DFT results

| Compound | Space group | System | Functional | Volume [Å³/atom] |
|---|---|---|---|---|
| trigonal Ti2MoN3 | P-3m1 | - | PBEsol | 9.4 |
| hexagonal Y2ScAlO6 | P-6m2 | (0001) biaxial strain, ε = +1% | MACE-MPA-0 (machine-learned potential) | 13.1 |